Computed values

We ran r2SCAN on Fe2Co5Ni3 (P3m1) and found that its density of states within about 0.2 eV of the Fermi level is 0.794 states/eV per atom, its spin polarisation near the Fermi level is -67.74 % and its largest spin moment on one atom is 2.816 μB. We ran PBEsol on Zr4N2SbS (P-6m2, hexagonal) and found that its energy of formation is -1.55 eV per atom.